At the optB86b-vdW level, a neutral Ga vacancy (site 2 of 3) in Ga3Al3N5P (Pm) (24-atom cell, from the pure elements) (remark: doubtful: it includes the strain energy of another functional's geometry) shows a ΔE_f of 1.98 eV. At the HSE level, a thin film exposing the (0001) face of Ti₂VMo₂ (roughly 14 angstroms thick, using the ordered phase's crystallographic axes, outermost titanium atoms replaced by scandium) shows a DOS near E_F (about ±0.2 eV) of 0.598 states/eV per atom. According to PBEsol+DMFT, the (10-10) surface of Mn2Ga2Sn (P-3m1) (7.5 Å film) has a largest long-lived d-shell local moment in the paramagnetic state of 3.641 μB and a max. d-shell μ_inst of 3.751 μB. At the OFR2 level, a rubidium substitutional on cesium (RbCs) in Cs₂SbOF₅ (I4mm) (1 out of 8) (remark: doubtful: it includes the strain energy of another functional's geometry) shows an energy of substitution of 0.17 eV. According to rev-vdW-DF2, neutral zirconium on the platinum site (ZrPt) (next to 3 Se and 3 Te) in ZrPtSe₂Te₂ (P3m1) (relative to the pure elements, supercell of 36 atoms) (remark: doubtful: it includes the strain energy of another functional's geometry) has a ΔE_f of -1.52 eV. At the OFR2 level, a neutral Pt vacancy in Mo6PtAl (P-4m2) (32-atom cell, from the pure elements) (remark: doubtful: it includes the strain energy of another functional's geometry) shows a ΔE_f of 3.54 eV. At the HSE level, a gallium substitutional on niobium (GaNb) in rhombohedral perovskite potassium niobate (1 out of 9) shows a calculated largest spacing between adjacent energy levels near the Fermi level of 3.154 eV, a calculated electronic gap between occupied and empty levels of 0.000 eV, a total spin moment m_s of the cell of 1.999 μB and a largest on-site spin moment of 0.105 μB. At the HISS level, the (110) face of potassium hexafluoronickelate(IV) (Fm-3m) (film thickness 5.7 Å) shows a calculated minimum vertical band gap of 5.670 eV. According to PET-MAD-S 1.6+D3(BJ) (machine-learned potential), a 2D form of ScPoBr (Pmmn) (number of layers: 1) has a heat of formation of -1.48 eV atom⁻¹. At the r²SCAN level, a magnesium substitutional on tin (MgSn) (next to 4 Sn) in ordered Si₀.₅Sn₀.₅ (I-4m2) (1 out of 25) shows an a-axis length of 4.186 Å, a lattice constant c of 30.79 Å, a mean dopant-site bond length (CN = 4) of 2.728 Å and a change in average atomic volume of -0.383 %. At the r²SCAN level, the (11-20) RbCrSe₂ surface (P-3m1) (film thickness 5.7 Å) shows a total magnetic moment per atom of 0.75 μ_B/atom. According to GGA-PBEsol, the (001) AuHgS surface (C2/m) (film thickness 6.5 Å) has a calculated energy gap of 0.00 eV. At the SevenNet-l3i5 (machine-learned potential) level, CsAgTeCl₆ (P312) shows a bulk elastic modulus of 9 GPa. According to GGA-PBEsol, the (100) Zr₂TaGe₂ surface (P4/mbm) (film thickness 10.4 Å) has a workfunction of 3.87 eV. According to r2SCAN+SOC, a neutral Mo vacancy in Mo6BiSe8 (R-3) (30-atom cell) has a DOS near E_F (about ±0.4 eV) of 0.390 states/eV per atom. According to r2SCAN+D3(BJ)-ATM, neutral tantalum on the tungsten site (TaW) (8-fold site) in TaW₂Mo (P4mm) (32 atoms per supercell) has a DOS near E_F (about ±0.4 eV) of 0.423 states/eV per atom. At the HSE level, Pd₂AuAgSn₄ (P2/m) shows a DOS near E_F (about ±0.4 eV) of 0.300 states/eV per atom. According to r²SCAN, As substituting for O (4-fold site) in MgVO3 (Cmcm) (1 in 18) has an a-axis length of 5.332 Å, a lattice constant b of 9.935 Å, a lattice constant c of 5.265 Å, a mean dopant-site bond length (CN = 4) of 2.511 Å and a change in average atomic volume of 0.158 %. According to r²SCAN, the (110) VPtGa surface (I4mm) (film thickness 7.8 Å) has a mean nearest-neighbour (NN) spacing of 2.544 Å, a film thickness (nucleus to nucleus) of 6.465 Å and a minimum interatomic distance of 2.527 Å. At the DFT-LDA level, a selenium substitutional on iodine (SeI) in PtBr₂I₂ (Cmmm) (1 out of 10) shows a total spin moment m_s of the cell of 0.919 μB and a largest on-site spin moment of 0.297 μB. At the SOGGA level, the (010) surface of WRh2 (Pnma) (8.7 Å film) (remark: doubtful: it includes the strain energy of another functional's geometry) shows a surface energy of 3.11 J/m². At the SevenNet-0 (machine-learned potential) level, Co₄P₄TeSe₃ (Pc) shows a V/N of 15.3 Å3/atom. At the r²SCAN level, W₅Ag (Cmmm) shows a DOS near E_F (about ±0.2 eV) of 0.786 states/eV per atom. At the DFT-LDA level, Lu substituting for Mo (site 1 of 2) in beta′-MoO3 (P21/c) (1 in 8) (remark: doubtful: it includes the strain energy of another functional's geometry) shows an energy of substitution of 3.30 eV.